Calculated properties

With r²SCAN+rVV10, we obtain for a surface As atom (bonded to H, 2 Ga and In; 0.6 Å below the adsorbate-free surface's top heavy atom) beside reacted HCl (split into Cl (on In) and H (on As)) on bare In0.5Ga0.5As(110) surface (surface coverage 0.69 nm⁻²) (remark: the alloy is an ordered stand-in; other products may be lower) a bond length d(As-H) of 1.50 angstrom, a d_min(As–Ga) of 2.47 angstrom, an As-Ga bond length (max) of 2.51 angstrom and a bond length d(As-In) of 2.64 angstrom.